K2Ca2AsSb (space group P4mm) was studied in GGA-PBE, where its volume per atom equals 37 A^3/atom.
Within GGA-PBE, Ag2TaAsO6 (space group R-3) is found to have a volume per atom of 11 A^3/atom.
Within PET-MAD-S 1.6 (machine-learned potential), Pb7SnS4Se4 (space group Cmmm) ((100) in-plane biaxial strain of -1.5%) is found to have a volume per atom of 27 A^3/atom.
Within GGA-PBEsol, alpha-PbO2-type GeO2 (space group Pbcn) is found to have an εs of 14. In experiments on GeO2 (phase not stated), the static permittivity is 7.44 (in the basal plane, 298 K, infrared).
TiWO5 (space group Amm2) ((100) in-plane biaxial strain of -0.75%) was studied in DFT-LDA, where its average DOS within approximately ±0.2 eV of the Fermi level equals 0.095 states/eV per atom, its strain-induced change in total energy equals 2.486 meV/atom and its mean biaxial stress (tension positive) equals -4.250 GPa.
Sb2GeO5 (space group Cmc2_1) (shear strain of +0.75% between the [100] and [001] directions) was studied in GGA-PBEsol, where its strain-induced change in total energy equals 0.026 meV/atom and its shear stress σs equals 0.099 GPa.
Mg2SnGeN4 (space group Pc) was studied in GGA-PBE, where its computed band-gap energy equals 2.0 eV.
Within B3LYP, RbKNb2O6 (space group P4/mmm) is found to have a computed band-gap energy of 3.2 eV.